Simulation summary

Calculations on In₂PSb in #115 (at 1.5 GPa) with HSE yield a ⟨vF⟩ of 11.27 10⁵ m/s. Calculations on Sr₂Al₂Se₅ in #46 with PET-OMAD-S (machine-learned potential) yield an E_form of -1.32 eV atom⁻¹. With GGA-PBEsol, we obtain for CeY₃Rh₄P₄ in #5 (+1% biaxial strain in the (001) plane) (remark: doubtful: the average over energy may be far from the value at the Fermi level itself, and can even change the other way) an electronic density of states near the Fermi level (within about 0.4 eV) of 0.939 states/eV per atom. Calculations on Hf₂SSe₃ in #156 (-3% biaxial strain in the (0001) plane, other dimensions held) with rev-vdW-DF2 yield an energy relative to the unstrained structure of 21.05 meV atom⁻¹ and an avg. in-plane stress (+ = tension) of -4.637 GPa.